[optB88-vdW] In2Al3P5 (11-20) surface in R3m, 4.0 Å thin film: IP = 6.02 eV
[DFT-PBEsol] Pb4SSeTe2 (010) surface in Cm, 4.4 Å thin film: IP = 4.66 eV
[DFT (LDA)] Ca2MgO3 (001) surface in Immm, 4.9 Å thin film: IP = 3.46 eV
[DFT-r2SCAN] SnGeSe4 (101) surface in P-42c, 15.1 Å thin film: IP = 5.40 eV
[DFT-PBEsol] SrPb2Te3 (11-20) surface in P-3m1, 6.9 Å thin film: IP = 4.17 eV
[DFT-r2SCAN] In2PAs (010) surface in Pmc21, 21.9 Å thin film: IP = 5.11 eV
[LAK] Mg2GeSe4 (101) surface in I-42m, 15.7 Å thin film: IP = 6.44 eV
[DFT-HSE06] Y2Ge3N4O3 in P-421m, (100) surface, 11.7 Å film: IP = 6.07 eV
[DFT-HSE06] Tl2Se5, (010) thin film, with a thickness of about 12 Å: IP = 4.96 eV
[DFT-PBEsol] SnHgS2 (11-20) surface in P-3m1, 3.6 Å thin film: IP = 4.72 eV
[DFT-r2SCAN] KNaHg2Br6 in R-3, (11-20) surface, 14.2 Å film: IP = 6.95 eV
[DFT-PBEsol] NaLuO2 (10-10) surface in R-3m, 9.5 Å thin film: IP = 2.79 eV
[DFT-PBEsol] K2CdCl4 (100) surface in C2/m, 11.5 Å thin film: IP = 6.14 eV
[PBEsol+D3] MgCd2S2Te in P3m1, (11-20) surface, 6.4 Å film: IP = 5.46 eV
[DFT (LDA)] HfSn2S4Se2 in C2/m, sheet, 1 layer: IP = 6.09 eV
[DFT-HSE06] SrAuP (110) surface in P213, 9.3 Å thin film: IP = 2.80 eV
[HISS] TaOI2 in C2/m, sheet, 2 layers: IP = 5.90 eV
[optB88-vdW] Sn2PtS6 in C2/m, two-dimensional (2D) nanosheet, 2-layer: IP = 6.39 eV
[r2SCAN+D4] CuB2C8N8, sheet: IP = 9.00 eV
[SCAN+rVV10] CsCdTlCl6 (11-20) surface in P312, 13.6 Å thin film: IP = 7.55 eV
[DFT-HSE06] CdCN2 (11-20) surface in R-3m, 12.3 Å thin film: IP = 5.56 eV
[HSE06+D3] ZrS2IBr in P-1, two-dimensional (2D) nanosheet, 1L nanosheet: IP = 6.76 eV
[HISS] Tl2PdClBr3 (010) surface in Amm2, 15.2 Å thin film: IP = 6.15 eV
[DFT-r2SCAN] BaCdBiF, (100) thin film, thickness ≈ 9 Å, indices referred to the ordered cell, Sb substituted for the outermost Bi: IP = 2.97 eV